compound	space group	system	functional	remark	result
cuprite Cu2O	Pn-3m	interstitial nitrogen (N_i) diffusion, q=+1, unpaired electrons: 2	HSE06	-	migration energy (Em) for three-dimensional transport 1.04 eV
Sr3Ga4O9	P-1	Li on Sr's site, site 2i at 0.06 0.05 0.19	r²SCAN with HSE06 band edges	-	E(0/1-) - E_VBM 1.74 eV; E_CBM - E(0/1-) 2.90 eV
InZr3N2	P63/mmc	(10-10) surface, ending in 0.5 In (out of InZr) over Zr (out of ZrN), N (out of ZrN), In0.5Zr (out of InZr) and ZrN	r2SCAN	-	directionally averaged tensile surface stress 2.8 N/m
CuMn3(PO4)4	Pm	(011) surface, ending in O over O, P, 2 O and Cu	r2SCAN	-	E_vac − EF 7.9 eV
chalcopyrite AgInS2	I-42d	(102) slab, outermost layer AgInS2, subsurface AgInS2, from the bulk band edges	HSE06	-	electron affinity χ 4.9 eV
Sc6Sn2O	Fm-3m	(111) slab, outermost layer half a layer of O, subsurface Sc3Sn	r2SCAN	-	out-of-plane displacement of outer oxygen atoms (positive away from the slab centre) -0.43 angstrom
RbVP2S7	C2	(10-1) surface, ending in P over S	r²SCAN+rVV10	-	m_loc of the uppermost V sites 0.00 μB
Al2GeO5	Cmcm	(110) slab, outermost layer 2 O, subsurface O, from the bulk band edges	HSE06	-	ionisation energy 8.4 eV
Ga2Ge2O7	C2/m	(010) surface, ending in Ga over 2 O, from the bulk band edges	HSE06	-	ionisation energy 9.5 eV
Hg(NO3)(OH)	P2_1/c	electron self-trapping	r²SCAN+rVV10	-	E_trap 0.04 eV; level depth from the CBM (E_CBM − E) 1.14 eV; lattice distortion energy 1.10 eV; barrier height for site-to-site hopping 0.04 eV
MgGe0.5Si0.5P2	I-42d	random mixed crystal	HSE06	-	calculated bandgap 2.0 eV
Ca5Pd2Au	I4/mcm	(101) surface, ending in Ca over Pd	r2SCAN	-	E_vac − EF 2.8 eV
GaAl3As4	P-43m	(210) surface, ending in Ga (out of GaAl) over half a plane of As, half a plane of Al and 2 As, from the bulk band edges	HSE06	-	ionisation energy 5.3 eV
Sc4C	P-3m1	(10-12) surface, ending in half a plane of C over Sc	r2SCAN	-	directionally averaged tensile surface stress 0.4 N/m
AlAsO4	P3_121	Al_As	r²SCAN with HSE06 band edges	further charges may be stable	E(1-/2-) - E_VBM 4.47 eV; E_CBM - E(1-/2-) 1.81 eV
orthorhombic Zr3N4	-	hole trapped by its own lattice distortion	r2SCAN	no self-trapped carrier was found	E_trap 0.00 eV